With r²SCAN+U, we obtain for the (010) monoclinic ferric orthophosphate surface a specific surface energy of 0.82 J/m².